DFT results

Crystal; Symmetry; System; Method; Remark; Result
lithium scandium nickel silicide LiScNiSi; F-43m; -; r2SCAN; -; "lowest optical phonon at the zone centre (negative if imaginary) 211.2 cm⁻¹; birefringence (extraordinary less ordinary index) 0.000"
Cs2KNaOI2; Immm; +2.4% biaxial strain in (001), no Poisson relaxation; r2SCAN; -; "lowest optical phonon at the zone centre (negative if imaginary) 23.62 cm⁻¹; mean electronic relative permittivity 2.902; long-wavelength refractive index (mean over directions) 1.704"
lithium calcium silver bromide LiCa2AgBr6; R3; in the LiCa2AgCl6 lattice; r²SCAN+D4; -; "lowest optical phonon at the zone centre (negative if imaginary) 49.67 cm⁻¹; mean electronic relative permittivity 3.717; long-wavelength refractive index (mean over directions) 1.928; birefringence (extraordinary less ordinary index) -0.003"
VSn2Se4Te2; C2/m; -; rVV10; not the ground state; lowest optical phonon at the zone centre (negative if imaginary) -64.81 cm⁻¹